formula, case, functional, remark, "O vacancy filling energy relative to ½Cl2 (q = 0 empty, q = +1 filled, EF at the CBM, negative if exothermic) [eV]", "O vacancy filling energy relative to ½Cl2 (q = +2 empty, q = +1 filled, EF at the CBM, negative if exothermic) [eV]"
chlorine substituting for oxygen in amorphous InGaZnO4, "at an O site originally bonded to Ga at 1.93 Å, Zn at 1.95 Å, Ga at 1.97 Å", HISS, a learned potential made the glass; not checked against measurements; one site in one model, -2.66, -2.04